Simulation summary

formula & symmetry & case & functional & result \\
\hline
Ir2La4Se & #166 & - & r2SCAN+rVV10 & imaginary part of the interband dielectric function at 3 eV 13; imaginary part of the interband dielectric function at 5 eV 8.5 \\
GaZn2 & #63 & - & DFT-r2SCAN & Zn 3d projected DOS at the Fermi level (states/eV per Zn atom) 0.008; Ga 4s projected DOS at the Fermi level (states/eV per Ga atom) 0.10; Ga 4p projected DOS at the Fermi level (states/eV per Ga atom) 0.28 \\
CuRu2Sc3 & #123 & 99Ru Mössbauer effect & DFT-r2SCAN & Ru isomer shift δ (vs. Ru metal) -0.10 mm/s; quadrupolar coupling constant at the Ru nucleus 0.18 mm/s; zz component of the Ru electric-field-gradient tensor in its principal axis system 2.34 ×10²¹ V/m²; (V_xx − V_yy)/V_zz at the Ru site 0.00 \\
SnN2F2 & #8 & - & r2SCAN+rVV10 & hydrostatic pressure coefficient of the energy gap -100 meV/GPa; calculated ∂E_g/∂(ln V) 0.95 eV; bulk modulus −V(∂P/∂V) 9.5 GPa \\
CaZn2O10P2 & #15 & - & DFT-r2SCAN & average atomic basin volume of calcium from Bader analysis 12.8 Å^3; average atomic basin volume of zinc from Bader analysis 10.7 Å^3; average atomic basin volume of phosphorus from Bader analysis 2.8 Å^3; average atomic basin volume of oxygen from Bader analysis 16.3 Å^3 \\
FrCmSe4 & #125 & - & DFT-HSE06 & calculated bandgap energy 1.38 eV \\
SnGa2Ca6 & #71 & - & DFT-r2SCAN & average atomic basin volume of calcium from Bader analysis 19.0 Å^3; average atomic basin volume of gallium from Bader analysis 50.2 Å^3; average atomic basin volume of tin from Bader analysis 64.4 Å^3 \\
SnAlMg6 & #123 & - & DFT-r2SCAN & real relative permittivity (n² − k²) at 633 nm -24; Im(ε) at 633 nm 31 \\
Sc5Ga4Al & P4/mmm & - & DFT-r2SCAN & bare Drude plasma energy 3.54 eV; minimum unscreened plasma energy over polarizations 3.09 eV; lowest-energy plasmon 14.41 eV; −ε_1/ε_2 at 633 nm 0.06; α_s (opaque sample) 42 %; light transmittance τ_v of a 10 nm layer 18 % \\
GdKPo2 & #166 & - & r2SCAN+rVV10 shifted to the HSE06 gap & n_o(589 nm) 3.47; refractive index at 589 nm for light polarized along c 2.87 \\
NbVCP & P63mc & - & DFT-r2SCAN & imaginary part of the interband dielectric function at 0.5 eV 53; imaginary part of the interband dielectric function at 0.75 eV 45; imaginary part of the interband dielectric function at 1 eV 41; imaginary part of the interband dielectric function at 1.25 eV 33; imaginary part of the interband dielectric function at 1.5 eV 26; imaginary part of the interband dielectric function at 2 eV 19 \\
C7H16N2O4 & #4 & - & r2SCAN+rVV10 & nearest-neighbour bond length d(H–N) 1.02 Å; nearest-neighbour bond length d(C–H) 1.09 Å; nearest-neighbour bond length d(C–O) 1.25 Å \\